We ran rev-vdW-DF2 on adsorbed WF5 on Si-terminated tetragonal WSi2(112) (remark: some starts fell apart, so it may be short-lived) and found that its closest W(ads)–Si(surf) contact is 2.54 Å, its shortest adsorbate-surface W-W bond length is 3.12 Å, its closest F(ads)–Si(surf) contact is 1.70 Å and its maximum W-F bond length within the adsorbate is 2.42 Å.